Computed values

C30H36S4 (P-1) by r2SCAN+rVV10 => hole mass 19° off the bc-plane normal 0.94 m₀, effective mass of holes at 12° to the b-axis 1.7 m₀, m_h* (⊥ ab plane) 31 m₀
Ge2V2O7 (C2/c) by r2SCAN+U => effective mass of holes in the b direction 16 m₀, m_h* (23° from c*) 45 m₀
Tl3Sn2TaS6 (C2/m) by r2SCAN+rVV10 => effective mass of holes in the b direction 0.12 m₀, hole effective mass m_h* at 6° from [100] 0.20 m₀, m_h* (6° from c*) 0.91 m₀
TlPaSiO5 (C2/c) by DFT (r2SCAN) => effective mass of holes in the b direction 1.5 m₀, hole eff. mass (14° from [101]) 1.5 m₀, hole eff. mass (8° from [10−1]) 3.3 m₀